Computed values

Formula, Space group, experiment, Theory, Result
Eu2Pd3AuGa4, P-4m2, -, r2SCAN, calculated density 9.24 g cm⁻³; formation energy with respect to competing phases 44 meV per atom; crystal binding energy relative to isolated atoms 3.87 eV atom⁻¹; density of states at the Fermi level 0.70 per eV per atom
Ca3Bi6Te2Cl8, C2/m, -, r2SCAN+rVV10, calculated energy band gap 1.2 eV
Pb4SeBr6, Imm2, optical gap 1.6 eV (reflection spectra), r2SCAN+rVV10, calculated energy band gap 2.3 eV
RbScTe2, R-3m, -, r2SCAN, mean atomic volume 34 Å^3/atom
Fe2Br5F, C2/c, -, r2SCAN+U+rVV10, calculated minimum direct band gap 1.67 eV
MgSO4, Cmcm, density 2.93 g/cm³, HSE06, calculated minimum direct band gap 7.67 eV; calculated density 2.74 g cm⁻³
cubic perovskite CsCaCl3, -, -, r2SCAN+rVV10, mean atomic volume 31 Å^3/atom
MnMo2O7, R-3, -, "PET-OMat, quasi-harmonic to first order (on a structure that the potential relaxed and DFT didn't)", "mean linear thermal expansivity at 300 K calculated with a machine-learned force field (MLFF) 28.5 10⁻⁶/K; average Grüneisen parameter at 300 K from a machine-learning potential 0.67; linear thermal expansion coefficient along the a axis at 300 K from a machine-learning potential 54.7 10⁻⁶/K; αb (300 K, MLIP) 54.7 10⁻⁶/K; MLIP-predicted c-axis CTE at 300 K -23.9 10⁻⁶/K"